Computed values

RPBE run on ordered Sn0.2Si0.8C (P3m1), N incorporated on the C sublattice (site 4 of 5), doped with 6.67% nitrogen finished: theoretical widest gap near the Fermi level = 0.687 eV, theoretical gap between filled and empty levels = 0.000 eV
PBEsol run on NbTaY2O8 (P2), neutral missing O atom (site 2 of 4), supercell of 24 atoms finished: theoretical widest gap near the Fermi level = 2.741 eV, theoretical gap between filled and empty levels = 0.656 eV